DFT results

[scalar-relativistic LDA] neutral V atom interacting with a neutral Hg atom in vacuum, ΔE = E_pair − ΣE_atom, lowest electronic state identified (remark: not checked against measurements): interaction energy (1.3 Å apart) = 46.63 eV, interaction energy (1.4 Å apart) = 30.77 eV, interaction energy (1.5 Å apart) = 20.23 eV, interaction energy (1.6 Å apart) = 13.18 eV, interaction energy (1.8 Å apart) = 5.262 eV, interaction energy (2 Å apart) = 1.678 eV
[r²SCAN+rVV10] GaN (wurtzite), B content 8.33% of cation sites, (0001) film with εxx = εyy = 0% in the film plane, one Ga44B4N48 SQS supercell, all dipoles reversed together via the layered hexagonal structure (remark: this method missed its lab check; real films switch at far lower fields): intrinsic coercive field from the path's steepest slope (forward) = 39.4 MV/cm, intrinsic coercive field from the path's steepest slope (backward) = 40.1 MV/cm
[LAK on r²SCAN geometries] amorphous In-Ga-Zn-O (In:Ga:Zn = 3:2:1), 24 Ga atoms, melt-quench model no. 2, without defects (remark: such values missed their lab check; a learned potential made the glass): mean size of the quadrupole coupling C_Q of ⁷¹Ga (over all) = 17.1 MHz, mean size of the quadrupole coupling C_Q of ⁷¹Ga (over the 16 bonded to 4 O) = 19.4 MHz, mean size of the quadrupole coupling C_Q of ⁷¹Ga (over the 6 bonded to 5 O) = 14.5 MHz
[r²SCAN+rVV10] hydrogen-passivated silicon (001) 2×1 surface at +3.0% strain parallel to the surface, reaction BH3(g) + H* → BH2* + H2(g) (exchange with a surface group; the two bonds swap partners) at a surface Si atom, 2.51 nm² surface cell (remark: not checked against measurements): adsorption energy before reaction (negative if bound) = -0.87 eV, reaction energy (from the separated reactants to the separated products) = -0.12 eV, reaction energy (from the separated reactants to the adsorbed products, before desorption) = -0.16 eV, desorption energy of the gaseous product = 0.04 eV
[r²SCAN-D4//ωB97X-D3(BJ)] gas-phase dissociative ionization e⁻ + LaCp2 → LaCp + Cp⁺ + 2 e⁻ (remark: not checked against measurements; a ground state's spin is unsure): thermochemical threshold energy at 0 K = 12.26 eV
[DFT-r2SCAN] AlN (wurtzite), Sc content 8.33% of cation sites, (0001) monodomain film, in-plane biaxial strain -1%, a single quasi-random Al44Sc4N48 configuration (remark: not checked against measurements): elastic constant C11 = 394 GPa, elastic constant C12 = 154 GPa, elastic constant C13 = 118 GPa, elastic constant C33 = 358 GPa, elastic constant C44 = 112 GPa
[rev-vdW-DF2//r²SCAN+rVV10] clean Ru(0001) surface, tetrakis(ethylmethylamido)hafnium adsorbed on a full inhibitor layer of trimethoxy(propyl)silane (bound by Si(nPr)(OMe)3 → SiC6H15O3* + ½ H2; 1.9 per nm²), less one molecule per cell,, 1.57 nm² supercell (remark: not checked against measurements; the inhibitors move aside, over an unknown barrier): molecular adsorption energy (negative if bound) = -1.56 eV
[optB88-vdW//rev-vdW-DF2] reaction CNH* → NH* + C* on Mo/Si-terminated tetragonal MoSi2(110) (remark: not checked against measurements): reaction energy (each species adsorbed separately) = -1.11 eV
[ωB97M-V//ωB97X-D3(BJ)] the gas-phase dissociation RuH(CO)3⁺ → Ru(CO)3 + H⁺ (remark: not checked against measurements): dissociation energy at 0 K = 9.03 eV
[harmonic transition-state theory on r²SCAN+rVV10//rev-vdW-DF2] reaction Ta((CH3)3CN)(CH3NCH2)(N(CH3)2)2* → Ta((CH3)3CN)(N(CH3)2)2* + CH3NCH2* on N-terminated ε-TaN(10-11) (remark: the same calculation in rev-vdW-DF2 missed its lab check on barriers): log10 of the forward rate constant in s⁻¹ (200 °C) = 9.8, log10 of the forward rate constant in s⁻¹ (300 °C) = 10.4, log10 of the forward rate constant in s⁻¹ (400 °C) = 10.7, log10 of the backward rate constant in s⁻¹ (300 °C, per site at unit coverages) = -10.3
[rev-vdW-DF2] hydroxylated monoclinic HfO2(-111) with terminal and bridging OH densities of 2.3 and 2.3 nm⁻² respectively, band of the bend of OH bonded to two Hf (mixed with the Hf-O stretch of OH bonded to two Hf; the 2nd highest in wavenumber of 3 such; one mode per cell) at the reacting site before the step O-HfCl3* + H2O → O-HfCl2(OH)* + HCl (earlier: HfCl4 binds at O-H and loses Cl as HCl), cell area 1.3 nm² (remark: such values missed their lab check in r2SCAN+rVV10; less sure, as it couples to atoms that were held): harmonic wavenumber = 592 cm-1
[scalar-relativistic ωB97M-V] neutral Al atom interacting with a neutral Tl atom in vacuum, energies in the center-of-mass system, classical scattering by the repulsive branch of the lowest state identified (remark: not checked against measurements): momentum-transfer cross section (at 100 eV) = 4.14 Å², momentum-transfer cross section (at 300 eV) = 2.55 Å², momentum-transfer cross section (at 1000 eV) = 1.32 Å², momentum-transfer cross section (at 3000 eV) = 0.659 Å²
[rev-vdW-DF2] SiO2(101) (α-cristobalite, 4.9 single silanols/nm²), band of the Si-O stretch of OH bonded to Si (mixed with the motion of the slab's own bonds; the lower in wavenumber of 2 such; one mode per cell) at the reacting site after the step O-H* + HfCl4 → O-HfCl3* + HCl, cell area 1.6 nm² (remark: not checked against measurements; the product may have lower forms): infrared intensity (per cell, field normal to the surface) = 35 km/mol
[DFT-r2SCAN] La_i in amorphous AlN, q = +2, EF = Eg/2 above the VBM, average of the lowest-energy sites of all cells (remark: not checked against measurements; a learned potential made the glass; charge or spin leaves the guest in some cells; the glass settled further in some cells): solution energy (against bulk La) = 0.09 eV, solution energy (against a free La atom) = -3.84 eV
[transition-state theory on r²SCAN+rVV10] amorphous Y2Si2O7, reaction Y-O + H2O → Y-OH + H-O of one molecule with one Y-O bond, at one 2.31 Å bond picked as typical, with the attacked Y bonded to 7 O, and the leaving O to 1 Si and 2 Y at angles of 87° and 127° to the bond (remark: not checked against measurements; a learned potential made the glass; other bonds change too; may be several orders of magnitude too high; the search is unsure in glasses with a metal; the highest of 2 saddles; the H passes by way of another atom; includes the molecule's move from another atom, where it may react more easily; rough, as the saddle's unstable mode wasn't resolved; the attacked bond doesn't fully break; no tunnelling or back reaction): log10 of the rate constant in s⁻¹ (once the molecule is beside the bond, 25 °C) = 0.3
[r²SCAN+rVV10] nonpolar orthorhombic Pbcn polymorph of Hf0.5Zr0.5O2, fully relaxed Hf16Zr16O64 supercell, one special quasi-random structure: calculated band gap = 5.15 eV
[r²SCAN on r²SCAN+rVV10 geometries] Si32C16O48H32 supercell representing OSG (SiCOH) with one CH2 bridge per three oxygen bridges, one Ne atom (remark: not checked against measurements; the glass is a bond-switching model): barrier to permeation (highest point of the easiest path through the glass, relative to the free gas, median over 5 cells) = 0.27 eV, barrier to diffusion (highest point of the easiest path through the glass, relative to the lowest site, median over 5 cells) = 0.33 eV
[r²SCAN-D4//ωB97X-D3(BJ)] gas-phase electron-impact dissociative ionization e + WOCl4(OH2) → WOCl4⁺ + H2O + 2e (remark: not checked against measurements): thermochemical threshold energy at 0 K = 10.81 eV
[r²SCAN-D4/SMD//B3LYP-D4 with no outer waters and a literature proton hydration energy] [Ru(NH3)5(H2O)]2+ = [Ru(NH3)5(OH)]+ + H+ (aqueous) (remark: the same calculation in ωB97M-V/SMD missed its lab check; the method's mean absolute error on like measurements is 4.0 log units): pKa at 25 °C = 15.0
[ωB97M-V//ωB97X-D3(BJ)] gas-phase dissociation InMe2(StBu)⁻ → InMe2 + StBu⁻ (remark: not checked against measurements): dissociation energy at 0 K = 1.75 eV
[DD-r²SCAN] β-Si3N4 (space group P63/m, no. 176), C atom occupying a N lattice site, at the N site with 3 Si neighbors (average distance 1.73 Å), spin moment 1 μB in the 0 charge state and 0 μB in the -1 charge state, with the -1 charge state in a metastable structure: mass-weighted displacement ΔQ between the charge states (0/-1) = 0.97 amu^½ Å, largest displacement of an atom between the charge states (0/-1) = 0.10 Å
[ωB97X-D3(BJ)] gaseous (CF3)2CO⁻, doublet, anion of: hexafluoroacetone: highest Hirshfeld spin population on one F atom = 0.03, lowest Hirshfeld spin population on one C atom = 0.06, highest Hirshfeld spin population on one C atom = 0.35, Hirshfeld spin population on the O atom = 0.40
[DFT-r2SCAN] reduced-density amorphous InGaZnO4 (ρ = 5.53 g cm⁻³), O atom (bonded to 1 In, 1 Ga and 1 Zn; 3.34 Å from the defect) at an O vacancy holding one H (charge -1; as H on metal; the missing O was bonded to 4 In; nearest metals In at 1.9 Å, In at 2.0 Å, In at 2.5 Å, In at 2.7 Å and Ga at 3.6 Å) (remark: such values missed their lab check; a learned potential made the glass; metals trap two of the electrons, and in HSE06 such forms are almost never as stable as charge +1; includes a lasting rearrangement of the glass): quadrupole coupling C_Q of ¹⁷O = 5.52 MHz, field-gradient asymmetry η = 0.31
[r²SCAN-D4//ωB97X-D3(BJ)] gaseous Co(CO)(NO)(OH2), name: aqua(carbonyl)(nitrosyl)cobalt (remark: not checked against measurements; not a one-electron transition, so may not be a spectrum's first strong band): anion vertical detachment energy (the anion is in loosely held pieces) = 2.48 eV